[r2SCAN+U, scaled to measurement] smithsonite (ZnCO3): Mn²⁺ emission energy (r2SCAN+U) = 1.87 eV
[r2SCAN+rVV10] BeZnGe2N4 (I-4, No. 82): mass density = 5.60 g/cm3, E_hull (compound itself excluded from the hull) = 36 meV/atom, cohesive energy E_c = 4.67 eV atom⁻¹
[HSE06 hybrid DFT] Zn2TeO5 (C2/c, No. 15): computed smallest direct gap = 3.36 eV, mass density = 6.26 g/cm3, E_hull (compound itself excluded from the hull) = 22 meV/atom
[the study of a defect (r2SCAN, against HSE06's band edges)] Zn2K2O3 (P2_1/c, No. 14), H(i): E_f(defect) at E_F = (E_V + E_C)/2 for the most favorable chemical potentials = 0.44 eV
[r2SCAN+rVV10] In15MnSe16S8 (P1, No. 1): enthalpy of formation = -0.61 eV atom⁻¹
[r2SCAN meta-GGA] Co3GdB2 (P6/mmm, No. 191), (11-21)-oriented surface: γ_surf = 2.27 J/m^2
[r2SCAN meta-GGA] GdTlK2I6 (C2, No. 5): enthalpy of formation = -1.48 eV atom⁻¹
[r2SCAN meta-GGA] AgYTe2 (P-42_1m, No. 113), (0 0 1)-oriented surface: r2SCAN molecular adsorption energy of H2 = -0.13 eV
[HSEsol] CoTi7C16O48 (P-1, No. 2): cell volume per atom = 11.8 Å³ per atom
[r2SCAN meta-GGA] ordered Ga0.125Al0.875V3O9 (P-1, No. 2): mass density = 2.88 g/cm3, E_hull (compound itself excluded from the hull) = 7 meV/atom, cohesive energy E_c = 5.93 eV atom⁻¹
[r2SCAN meta-GGA] Ta4NbC4 (I4/m), (310) surface: γ_surf = 2.10 J/m^2
[HSE06, as a correction to r2SCAN+rVV10] ordered Cd0.25Zn0.75S (I-42m, No. 121), (1 1 0)-oriented surface: ionization energy of the lowest-energy surface (HSE06) = 6.71 eV, electron affinity (EA) from the HSE06 hybrid functional = 3.67 eV
[r2SCAN meta-GGA] MgZn4S5 (P3m1): compression modulus = 74 GPa
[r2SCAN meta-GGA] Ti8CO4 (P-4m2), (001) surface: γ_surf = 1.54 J/m^2
[r2SCAN meta-GGA] Sr3GaP3 (Cmce): mass density = 3.77 g/cm3, E_hull (compound itself excluded from the hull) = -50 meV/atom, cohesive energy E_c = 3.81 eV atom⁻¹
[RPBE] TbNiGe (Pnma), (100) surface, slab: large: RPBE-calculated adsorption energy E_ads for CO = -1.20 eV
[r2SCAN meta-GGA] FeRhAl2 (P4/mmm): net magnetic moment μ = 0.00 μB per atom
[r2SCAN meta-GGA] Nb2ZnBa3O9 (P-3m1, No. 164): enthalpy of formation = -3.02 eV atom⁻¹
[PBEsol-1/2] defect chalcopyrite Ga2ZnS4: E_g^dir − E_g (PBEsol-1/2) = 0.00 eV
[r2SCAN meta-GGA] Ir16Si15Sb (Cm): enthalpy of formation = -0.69 eV atom⁻¹
[r2SCAN meta-GGA] TiNi2Si (P6_3/mmc, No. 194): enthalpy of formation = -0.70 eV atom⁻¹
[r2SCAN0] Hf16LuBa15O48 (Cm, No. 8): net magnetic moment μ = 0.00 μB per atom
[r2SCAN meta-GGA] PtSc2Ge (P2_1/m, No. 11): mass density = 7.78 g/cm3, E_hull (compound itself excluded from the hull) = -25 meV/atom, cohesive energy E_c = 5.54 eV atom⁻¹, electronic density of states at the Fermi level N(E_F) = 0.12 per eV per atom
[r2SCAN+rVV10] RhLi (P-6m2, No. 187): enthalpy of formation = -0.13 eV atom⁻¹